According to r²SCAN, Cu at the (11-24)[1-100] symmetric tilt grain boundary in hcp Ru (one solute atom per 0.65 nm²) (remark: this method missed its lab check) has a segregation energy at the most stable site, relative to a substitutional site in bulk Ru (negative = favorable segregation) of -0.60 eV.